Computed values

[SCAN] ordered Hf0.5Zr0.5S0.5Se1.5 (Cm), nanosheet, 1-layer-thick film (remark: doubtful: it includes the strain energy of another functional's geometry): energy of formation = -1.6 eV/atom
[BEEF-vdW] KZnP (potassium zinc phosphide) (P63/mmc) (remark: doubtful: it includes the strain energy of another functional's geometry): energy of formation = -0.5 eV/atom
[r2SCAN meta-GGA] HfZrGa2 (I-4m2): energy of formation = -0.7 eV/atom
[MACE-MPA-0 (machine-learned potential)] Sc3Te2Se2 (C2/m): energy of formation = -1.5 eV/atom
[PET-OMat-S (machine-learned potential)] LaCoNiGa5 intermetallic (Imm2): energy of formation = -0.5 eV/atom
[GAM] LaAt3 (Cmcm), nanosheet, 1-layer-thick film (remark: doubtful: it includes the strain energy of another functional's geometry): energy of formation = -1.4 eV/atom
[r2SCAN meta-GGA] IrNi3CuAl5 intermetallic (P4mm): energy of formation = -0.7 eV/atom
[HSE06 hybrid DFT] Ba2TaAs3 (barium tantalum arsenide) (Cmcm) (remark: doubtful: it includes the strain energy of another functional's geometry): energy of formation = -1.1 eV/atom
[DFT-LDA] Ca4PBr5 (C2/m) (remark: doubtful: it includes the strain energy of another functional's geometry): energy of formation = -2.1 eV/atom
[optB88-vdW] Ta5Mo4Pt intermetallic (P4/mmm) (remark: doubtful: it includes the strain energy of another functional's geometry): energy of formation = -0.3 eV/atom
[DFT (PBEsol)] Co2PtNi9 (P-3m1): energy of formation = 0.0 eV/atom
[DFT (PBEsol)] ordered Mg0.5Zn0.5Se0.75Te0.25 (Cm): energy of formation = -0.8 eV/atom
[r2SCAN meta-GGA] ordered Mg0.625Cd0.125Hg0.25Se (Cm): energy of formation = -1.1 eV/atom
[PBEsol+D3(BJ)] CaO2 (Pna21) (remark: doubtful: it includes the strain energy of another functional's geometry): energy of formation = -2.3 eV/atom; vs experiment: CaO2 (tetragonal, I4/mmm): formation enthalpy = -659 kJ/mol
[r2SCAN+D3(BJ)] Hf2ZrSSe3Te2 (Cm): energy of formation = -1.4 eV/atom
[SOGGA] LaGaN2 (lanthanum gallium nitride) (P3121): energy of formation = -1.0 eV/atom
[r2SCAN meta-GGA] CaFe3O5 (calcium iron oxide) (Cmcm): energy of formation = -2.0 eV/atom
[r2SCAN-L] AgGaTe2 (silver gallium telluride) (P21/c) (remark: doubtful: it includes the strain energy of another functional's geometry): energy of formation = -0.3 eV/atom; vs experiment: AgGaTe2 (I-42d): formation enthalpy = -140.2 kJ/mol
[HSE06 hybrid DFT] In3Ga4PAs6 (Cm): energy of formation = -0.4 eV/atom
[r2SCAN meta-GGA] Ba4Cu2O4IClBr2 (Amm2): energy of formation = -2.2 eV/atom
[DFT-LDA] FeNi3P2 (iron nickel phosphide) (C2/c) (remark: doubtful: it includes the strain energy of another functional's geometry): energy of formation = -0.5 eV/atom
[DFT-LDA] Na2MgSnSe4 (sodium magnesium tin selenide) (I-4) (remark: doubtful: it includes the strain energy of another functional's geometry): energy of formation = -0.9 eV/atom
[DFT (PBEsol)] Na2NiSe2 (sodium nickel selenide) (Cmc21): energy of formation = -0.7 eV/atom
[PBEsol+D3] Sb2Te2Se3 (C2/m): energy of formation = 0.0 eV/atom